{"compound": "Zr(0001)/HfS3(001)", "method": "r²SCAN+rVV10", "remark": "this method failed a lab check: work of separation", "separation work [J/m2]": 2.95}
{"compound": "HfN(100)/Li2Se(110)", "method": "r²SCAN+rVV10", "remark": "this method failed a lab check: work of separation", "separation work [J/m2]": 0.655}